First-principles data

Crystal	Space group	System	Functional	E_form [eV]
Mg3BN3	P63/m	neutral Mg vacancy, 28-atom cell, from the pure elements	PBEsol	5.1